Computed values

Q: What does r2SCAN-D4//rev-vdW-DF2 give for solid Tm(C2H12B2N)3(thf) (C2H12B2N has SMILES [BH3-][N+]([BH3-])(C)C) (molecular crystal, space group P21/c, Z = 4 in the primitive cell) (remark: the same calculation in rev-vdW-DF2 missed its lab check on differences between like compounds)?
A: The sublimation enthalpy at 298 K is 128.7 kJ/mol.

Q: What does rev-vdW-DF2 give for solid Mo(C4H7)(C5H5)(CO)2 (C4H7 has SMILES C=C([CH2-])C) (molecular crystal, space group P21/c, Z = 4 in the primitive cell, hypothetical structure based on the Cr analogue) (remark: this method missed its lab check on differences between like compounds; this functional's sublimation energies depend on the pseudopotentials)?
A: The sublimation enthalpy at 298 K is 95.4 kJ/mol.